DFT results

When tetragonal ordered Hf0.25Zr0.25Ti0.5O2 (I-4) is calculated with GGA-PBEsol (remark: doubtful: the cell and its end members may not have kept one structure), the energy of mixing from HfZr3O8 and HfTi3O8 in the I-42m structure is -49.30 meV/atom.